Calculated properties

orthorhombic nickel monosilicide in Pnma, #62, chemical (antisite) disorder, LRO parameter 0.75, ordered = 1, random = 0 | LDA on PBEsol geometries (remark: the lattice partly rebuilt itself on relaxing; a cell changed shape, which a film might not allow; not fully relaxed) | DOS at E_F 0.35 states/(eV atom) | per-atom energy increase over the pristine crystal 0.169 eV atom⁻¹
NiCl2(10-14), reaction Ni(CH3)* + Cl* + CH4(g) → Ni(CH3)2* + HCl(g) at a top Ni atom (originally bonded to 5 Cl), 1.44 nm² cell | rev-vdW-DF2//r2SCAN+rVV10 (remark: not checked against measurements; another spin state is close in energy; includes a rearrangement of the surface; its electronic state is in doubt) | reaction energy of ligand uptake 1.20 eV
hydrogen interstitial defect in amorphous In-Ga-Zn oxide of metal composition In:Ga:Zn = 1:3:6, mean of 6 sites, metal coordination of the hydroxyl O: 1 Ga + 1 Zn | HSE06 (remark: a learned potential made the glass; not checked against measurements) | E_m,min for one proton hop to another O, q = +1 0.83 eV
H-covered Si(100)-p(2×1) with all dimers doubly occupied (one H per dimer Si), O atom (in O2S; bonded to S, and to Si of the surface) of reacted SO2 (inserted into a surface Si-Si bond), adsorbed at an areal density of 0.85/nm² | r2SCAN ΔSCF on r2SCAN+rVV10 geometries (remark: its lab check passed, but had no case like this; other products may be lower) | O 1s binding energy (referenced to the vacuum level of the adsorbate-free surface, calibrated to one measured line) 536.33 eV
B-substituted wurtzite GaN (16.7% cation-site substitution), film orientation (0001), -3% biaxial strain, single quasi-random Ga40B8N48 supercell, mono-domain | PBEsol (remark: not checked against measurements) | second-order elastic constant C11 447 GPa | second-order elastic constant C12 185 GPa | second-order elastic constant C13 110 GPa | second-order elastic constant C33 444 GPa | second-order elastic constant C44 98 GPa
hydroxylated m-ZrO2(-111) with 4.5 bridging OH/nm², tetrakis(dimethylamido)zirconium adsorbed on a full inhibitor layer of bis(dimethylamino)dimethylsilane (bound by SiMe2(NMe2)2 + H* → SiC4H12N* + C2H7N; 2.3 per nm²), less one molecule per cell,, 1.33 nm² supercell, gas pressure 10 Pa | transition-state theory on optB88-vdW//r2SCAN+rVV10 (remark: not checked against measurements; with estimated vibrations) | common logarithm of the fraction of sites occupied by the intact molecule at equilibrium at 250 °C, disregarding reactions -2.1
In-Zn-O in the amorphous phase (In:Zn at. ratio 1:1), O atom (bonded to 3 In and 1 Zn; 2.55 Å from the defect) at interstitial H (charge -1; as H on metal; nearest metals Zn at 1.7 Å, In at 1.8 Å, Zn at 2.5 Å, In at 2.8 Å and Zn at 3.3 Å) | r2SCAN (remark: such values missed their lab check; a learned potential made the glass; usually not the lowest form at this charge) | ¹⁷O quadrupolar coupling constant C_Q 1.65 MHz | quadrupolar asymmetry parameter η_Q 0.53
H_i in low-density a-InGaZnO4 (ρ = 5.53 g/cm³), 168-atom supercell, sample 3, E_F at the CBM, referenced to ½H2 | HSE06 (remark: a learned potential made the glass; the activation energy is too high, to judge by measurements; the highest saddle's energy is only estimated) | E_f + E_m (lowest formation energy, long-range migration barrier), q = +1 0.39 eV
interstitial O in amorphous In-Ga-Zn oxide (In:Ga:Zn = 4:1:1), at a site where it rests at charge 0 as a peroxide ion, with O bonded to Zn at 2.08 Å, In at 2.16 Å, and O bonded to In at 2.18 Å, In at 2.31 Å, Zn at 2.36 Å | r2SCAN (remark: a learned potential made the glass; not checked against measurements, and a related check on crystals missed; a single hole may be bound too weakly; one site in one model) | (0/1−) level's depth below the conduction band minimum 0.14 eV | (1−/2−) level's depth below the conduction band minimum 0.62 eV | (0/1−) level relative to the valence band maximum 1.01 eV | (1−/2−) level relative to the valence band maximum 0.53 eV
Ge-Si bond breaking by H2O in the water-solvated GeH2(OH)-SiH3 cluster model of SiGe, 3 additional explicit water molecules, pure water, direct pathway without an adduct | LC-ωPBE-D3(BJ)/SMD//B3LYP-D4 (remark: this method missed its lab check; in ωB97M-V/SMD it lies below a neighboring minimum, so is no barrier from that side) | ΔG(TS2, 2 H transfers) vs. separated reactants at 25 °C 155.4 kJ mol⁻¹
baddeleyite-type hafnium(IV) oxide, silicon dopant on a hafnium site paired with a barium dopant on a hafnium site, charge -2, C1 symmetry, local vibrational mode: the highest of 2, mainly a stretch of O-Si | r2SCAN | fraction of the mode's kinetic energy on one O atom 1.67 Å from the defect Si atom 0.74 | fraction of the mode's kinetic energy localized on the defect's Si atom 0.13 | fraction of the mode's kinetic energy on one O atom 1.88 Å from the defect Si atom 0.03 | fraction of the mode's kinetic energy on one O atom 1.64 Å from the defect Si atom 0.02
Ru(OH)* → RuO* + H* on the Al-terminated RuAl(100) surface | optB88-vdW//rev-vdW-DF2 (remark: the same calculation in rev-vdW-DF2 missed its lab check) | activation energy (E_a) relative to the adsorbed reactant state 1.08 eV
cubic tantalum(IV) carbide in Fm-3m, #225, O randomly substituted for C, concentration 12% on the carbon sublattice, 5.8 per 100 sites overall | PBEsol | typical nearest-neighbour O–O separation 2.98 Å | typical nearest-neighbor distance from O to C 3.05 Å | typical nearest-neighbor distance from O to Ta 2.19 Å | typical nearest-neighbour C–C separation 3.12 Å | typical nearest-neighbor distance from C to Ta 2.14 Å | typical nearest-neighbour Ta–Ta separation 3.02 Å
polar orthorhombic (Pca21) HfO2 with Gd on 3.12% of the cation sites, Sc on 3.12% of the cation sites and compensating vacancies on 1.56% of the O sites, stress-free, one quasi-random Hf30GdScO63 cell, single domain, axis 1 the long one and 3 along the polarization as counted from fluorite | HSE06 (remark: not checked against measurements) | second-order elastic constant C11 362 GPa | second-order elastic constant C22 404 GPa | second-order elastic constant C33 404 GPa | second-order elastic constant C23 132 GPa | second-order elastic constant C13 107 GPa | second-order elastic constant C12 141 GPa
bare copper(111), tricarbonyl(trimethylenemethane)ruthenium adsorbed on a full inhibitor layer of hexanethiol (bound by HexSH → C6H13S* + ½ H2; 6.1 per nm²), 1.48 nm² surface unit cell | r2SCAN+rVV10 (remark: not checked against measurements) | E_ads of the molecule (negative = bound) -0.32 eV
rhombohedral Be3Ta in R-3m, #166, DFT-r2SCAN optimised crystal structure | HSE06 + Boltzmann transport with a constant mean free path (remark: not checked against measurements) | transverse ordinary magnetoresistance Δρ/ρ_0 (three-axis mean, B × mean free path = 100 T·nm) 1.7 % | transverse ordinary magnetoresistance Δρ/ρ_0 (three-axis mean, B × mean free path = 1000 T·nm) 54 % | orbital Δρ_∥/ρ_0 averaged over three axes at Bℓ = 100 T·nm 0.89 % | orbital Δρ_∥/ρ_0 averaged over three axes at Bℓ = 1000 T·nm 24 %
am-Ga2O3, O atom (bonded to 3 Ga at 1.85 to 1.90 Å), no defects, quench #4 | r2SCAN (remark: such values missed their lab check; a learned potential made the glass) | ¹⁷O quadrupolar coupling constant C_Q 6.04 MHz | quadrupolar asymmetry parameter η_Q 0.23
Si27C18O45H54 model of porous organosilicate glass (SiCOH) with two methyls for every three silicon atoms, one Kr atom, in the limiting constriction of one cell, whose centre lies 3.04 Å from the nearest atom of the undistorted network, shortest contact 3.08 Å for Kr···H | rev-vdW-DF2 on r2SCAN+rVV10 geometries (remark: not checked against measurements; the glass is a bond-switching model; what the saddle joins is unconfirmed; a lower path may be missing; the top is approximate, as no saddle converged) | activation energy for permeation, from the gas phase to the top of the easiest path through the glass -0.10 eV | activation energy for diffusion, from the most stable site to the top of the easiest path through the glass 0.10 eV
reaction NFCl(g) + e⁻ → NF⁺(g) + Cl⁻(g) + e⁻ | r2SCAN-D4//ωB97X-D3(BJ) (remark: not checked against measurements) | reaction threshold energy from thermochemistry at 0 K 11.01 eV
W(110) with a (2×1) overlayer of 0.5 ML O in threefold hollow sites, HfCl4 adsorbed, 1.13 nm² surface unit cell | transition-state theory on r2SCAN+rVV10 (remark: not checked against measurements) | Arrhenius E_des for intact molecular desorption at 250 °C 2.06 eV | base-10 logarithm of the Arrhenius A factor for non-dissociative desorption in s⁻¹ at 250 °C 17.2 | log10 of the rate constant for non-dissociative desorption in s⁻¹ at 150 °C -7.4 | log10 of the rate constant for non-dissociative desorption in s⁻¹ at 250 °C -2.7 | log10 of the rate constant for non-dissociative desorption in s⁻¹ at 350 °C 0.5 | log10 of the rate constant for non-dissociative desorption in s⁻¹ at 450 °C 2.8
amorphous indium gallium zinc oxide with an atomic ratio of In:Ga:Zn = 3:2:1, 36 In atoms, no defects, quench #2 | r2SCAN (remark: such values missed their lab check, which had only other elements; a learned potential made the glass) | average magnitude of the ¹¹⁵In quadrupole coupling constant C_Q over all In atoms 213 MHz | site-averaged magnitude of the ¹¹⁵In NMR quadrupolar coupling C_Q (16 sites with 5 O in the first coordination shell) 210 MHz | site-averaged magnitude of the ¹¹⁵In NMR quadrupolar coupling C_Q (18 sites with 6 O in the first coordination shell) 206 MHz
HF-assisted hydrolysis of the Si–O bond in the SiO2 cluster model SiF3-OSi(OH)3 in aqueous solution, associative pathway, 3 additional explicit waters, etchant concentration 1 mol/L | ωB97M-V/SMD//B3LYP-D4 (remark: this method missed its lab check) | ΔG of the reactant complex vs. separated reactants (25 °C) 22.4 kJ mol⁻¹ | first transition-state free energy with respect to infinitely separated reactants (silicon–oxygen bond formation and hydrogen transfer, 25 °C) 28.0 kJ mol⁻¹ | free-energy difference at 25 °C (first intermediate, an adduct, minus separated reactants) 18.5 kJ mol⁻¹ | G(INT2, adduct) − G(separated reactants) at 25 °C 15.2 kJ mol⁻¹ | G(INT3, adduct) − G(separated reactants) at 25 °C 32.7 kJ mol⁻¹ | G_rel of the 4th TS (Si–O bond-breaking step, 25 °C, separated reactants as reference) 36.6 kJ mol⁻¹
the reaction SiHF2* → SiF2* + H* on Ir(111) | r2SCAN+rVV10//rev-vdW-DF2 (remark: not checked against measurements) | reaction energy with each species adsorbed separately -1.17 eV
amorphous Ta2O5 with 4.7 OH per nm², MoO2Cl2 adsorbed on a full inhibitor layer of butylphosphonic acid (bound by BuPO3H2 + OH* → PC4H10O3* + H2O; 4.7 per nm²), 1.27 nm² cell, gas at 10 Pa | transition-state theory on optB88-vdW//r2SCAN+rVV10 (remark: not checked against measurements; one patch of a glass that a learned potential made; the slab has a lower form; with estimated vibrations) | common logarithm of the fraction of sites occupied by the intact molecule at equilibrium at 400 °C, disregarding reactions -8.7